First-principles data

Task: estimate the DFT-PBE result for inverse Heusler Mn<sub>2</sub>RuSi (remark: doubtful).
Answer: density of states within about 0.4 eV of the Fermi energy 0.461 states/eV per atom and highest spin moment of any atom 2.503 μB

Task: estimate the DFT (LDA) result for Hf<sub>2</sub>TiCN<sub>2</sub> (space group I4mm, No. 107).
Answer: density of states within about 0.4 eV of the Fermi energy 0.301 states/eV per atom

Q: What does DFT-r2SCAN give for Ta4Co2N (space group Fd-3m)?
A: The density of states within about 0.4 eV of the Fermi energy is 0.612 states/eV per atom, the near-E<sub>F</sub> spin polarization is -28.77 % and the highest spin moment of any atom is 1.336 μB.

Task: estimate the DFT-PBEsol result for ordered Cs<sub>0.75</sub>K<sub>0.25</sub> (space group Fm-3m, No. 225).
Answer: density of states within about 0.4 eV of the Fermi energy 1.070 states/eV per atom and mixing energy relative to Cs and K in the Im-3m structure 2.560 meV atom⁻¹

Q: What does DFT-PBEsol give for an Ag atom occupying a Cu lattice site in CuIrAl (space group Pmmm, No. 47) (1 in 8)?
A: The density of states within about 0.4 eV of the Fermi energy is 0.357 states/eV per atom.

Task: estimate the rSCAN result for HgGeO3 (space group R32).
Answer: density of states within about 0.4 eV of the Fermi energy 0.022 states/eV per atom

Q: What does DFT-PBE give for L12 YPt<sub>3</sub> (remark: doubtful)?
A: The density of states within about 0.4 eV of the Fermi energy is 0.609 states/eV per atom.

Task: estimate the DFT-PBEsol result for a Ge atom occupying an Al lattice site (site 5 of 6) in Ti<sub>2</sub>NbMoAl<sub>12</sub> (space group Pmmm, No. 47) (1 in 24).
Answer: density of states within about 0.4 eV of the Fermi energy 0.301 states/eV per atom

Task: estimate the DFT-PBEsol result for AlW<sub>2</sub>Mo<sub>3</sub> (space group Pm, No. 6).
Answer: density of states within about 0.4 eV of the Fermi energy 0.550 states/eV per atom and enthalpy of mixing ΔH<sub>mix</sub> from the P2/m end members WMo and AlMo -8.906 meV atom⁻¹

Q: What does DFT-PBEsol give for Cd substituting for Pd in Pd2Si (space group I4/mmm) (under +1.5% of biaxial strain in the (001) plane, 1 in 16)?
A: The density of states within about 0.4 eV of the Fermi energy is 0.475 states/eV per atom.

Q: What does PBEsol+D3(BJ) give for a C atom occupying a N lattice site in B<sub>2</sub>NAs (space group C2/m, No. 12) (12.5% C)?
A: The density of states within about 0.4 eV of the Fermi energy is 0.155 states/eV per atom.

Q: What does DFT-PBE give for a C atom occupying a N lattice site (next to 3 Nb and 3 Ta) in TaNb<sub>2</sub>V<sub>3</sub>N<sub>6</sub> (space group P-6m2, No. 187) (16.7% C)?
A: The density of states within about 0.4 eV of the Fermi energy is 0.335 states/eV per atom.

Task: estimate the DFT-PBE result for Sr<sub>2</sub>TiNbO<sub>6</sub> (space group I4/m, No. 87).
Answer: density of states within about 0.4 eV of the Fermi energy 0.211 states/eV per atom

Q: What does rev-vdW-DF2 give for an As atom occupying a Ge lattice site in Si<sub>4</sub>C<sub>3</sub>Ge (space group Amm2, No. 38) (1 in 4)?
A: The density of states within about 0.4 eV of the Fermi energy is 0.104 states/eV per atom.

Task: estimate the DFT-PBE result for Sc substituting for Ti (site 2 of 2) in TaTi2Si3C6 (space group P3m1) (1 in 6) (remark: doubtful: the average over energy may be far from the value at the Fermi level itself, and can even change the other way).
Answer: density of states within about 0.4 eV of the Fermi energy 0.175 states/eV per atom

Q: What does rSCAN give for HfTaCN (space group R3m, No. 160)?
A: The density of states within about 0.4 eV of the Fermi energy is 0.276 states/eV per atom.

Q: What does DFT-r2SCAN give for a neutral Mo-on-vanadium antisite in VMoN<sub>2</sub> (space group P-3m1, No. 164) (36-atom cell)?
A: The density of states within about 0.4 eV of the Fermi energy is 0.463 states/eV per atom.

Task: estimate the DFT-PBE result for a neutral Si vacancy defect in cubic silicon diarsenide (24-atom cell).
Answer: density of states within about 0.4 eV of the Fermi energy 0.368 states/eV per atom

Q: What does DFT-PBE give for L10 MnPd (space group P4/mmm, No. 123)?
A: The density of states within about 0.4 eV of the Fermi energy is 0.466 states/eV per atom and the highest spin moment of any atom is 3.828 μB.
In the lab, MnPd (CuAuI type, P4/mmm) shows an ordered moment of 4.4 μB (for Mn, 298 K, neutron diffraction).

Task: estimate the PW91 result for TiNb2CN2 (space group I4mm).
Answer: density of states within about 0.4 eV of the Fermi energy 0.406 states/eV per atom

Q: What does DFT-r2SCAN give for NbW2ReS8 (space group Pmm2)?
A: The density of states within about 0.4 eV of the Fermi energy is 0.334 states/eV per atom.

Task: estimate the DFT-PBEsol result for a neutral Al vacancy in TiNbRu4Al2 (space group R-3m) (32-atom cell) (remark: doubtful).
Answer: density of states within about 0.4 eV of the Fermi energy 0.654 states/eV per atom

Task: estimate the DFT-PBEsol result for a Sn atom occupying a Ga lattice site in Zr<sub>3</sub>Nb<sub>2</sub>Ga<sub>3</sub> (space group P6<sub>3</sub>/mcm, No. 193) (1 in 12).
Answer: density of states within about 0.4 eV of the Fermi energy 0.621 states/eV per atom

Q: What does DFT-PBEsol give for an Ag atom occupying a Cu lattice site in CuCo<sub>2</sub>S<sub>4</sub> (copper cobalt sulfide) (space group I4<sub>1</sub>/amd, No. 141) (1 in 4)?
A: The density of states within about 0.4 eV of the Fermi energy is 0.462 states/eV per atom.